Simulation summary

r2SCAN gives a neutral Pd vacancy (VPd) (site 2 of 2) in BaPd3Ge in Imma, #74 (30-atom cell) an average outward movement of the atoms coordinating the defect site of 0.015 Å and a largest displacement of a host atom of 0.143 Å. r2SCAN predicts that a neutral C vacancy (VC) (site 2 of 2) in Sc3TaNb2C6 in C2/m, #12 (36-atom cell) has an average outward movement of the atoms coordinating the defect site of 0.091 Å and a largest displacement of a host atom of 0.128 Å. r2SCAN gives a neutral Sr-on-In antisite (SrIn) in Sr6ZnIn in C2/m, #12 (32-atom cell) an average outward movement of the atoms coordinating the defect site of 0.257 Å and a largest displacement of a host atom of 0.264 Å. PBEsol gives a neutral Au vacancy (VAu) (next to 12 Au) in Au6ZnGa in C2/m, #12 (32-atom cell) an average outward movement of the atoms coordinating the defect site of -0.053 Å and a largest displacement of a host atom of 0.097 Å. r2SCAN predicts that a neutral C vacancy (VC) in YFe2Ga2C in P4/mmm, #123 (24-atom cell) has an average outward movement of the atoms coordinating the defect site of -0.050 Å and a largest displacement of a host atom of 0.183 Å. r2SCAN gives a neutral Pt vacancy (VPt) in YPt2Al in R-3m, #166 (32-atom cell) an average outward movement of the atoms coordinating the defect site of -0.006 Å and a largest displacement of a host atom of 0.143 Å. r2SCAN gives a neutral C vacancy (Vac_C) (next to 2 Ti and 4 V) in TiVC in I-4m2, #119 (30-atom cell) an average outward movement of the atoms coordinating the defect site of -0.002 Å and a largest displacement of a host atom of 0.213 Å. r2SCAN+D3(BJ) predicts that a neutral S-on-Se antisite (site 2 of 4) in Sn4S3Se4Te in Pm (24-atom cell) has an average outward movement of the atoms coordinating the defect site of -0.020 Å and a largest displacement of a host atom of 0.034 Å.